Calculated properties

| formula | case | method | remark | lower limit of log10 of the uptake rate on TiN(100) over that on SiO2 (150 °C) | lower limit of log10 of the uptake rate on TiN(100) over that on SiO2 (250 °C) | lower limit of log10 of the uptake rate on TiN(100) over that on SiO2 (350 °C) | upper limit of log10 of the uptake rate on TiN(100) over that on SiO2 (150 °C) | upper limit of log10 of the uptake rate on TiN(100) over that on SiO2 (250 °C) | upper limit of log10 of the uptake rate on TiN(100) over that on SiO2 (350 °C) |
|---|---|---|---|---|---|---|---|---|---|
| adsorbate-free TiN(100) paired with non-crystalline SiO<sub>2</sub> bearing 4.1 OH per square nanometre | initial uptake of Mo(C6H6)2 after the inhibitor butanethiol (100 Pa; a layer with a one-molecule gap in each cell wherever it stays), p<sub>precursor</sub> = 10 Pa | transition-state theory on rev-vdW-DF2//r²SCAN+rVV10 (no better than guessing on published processes) | this method missed its lab check on sticking probabilities; first steps on ideal surfaces, not a film's selectivity; one patch of a glass that a learned potential made; the limits are for a further step that takes 1 s or no time; the slab has a lower form; this approach missed its lab check on selectivity; uptake on SiO2 may be too low; uptake on TiN(100) is rough | -38.1 | -30.7 | -25.7 | -34.6 | -25.3 | -19.0 |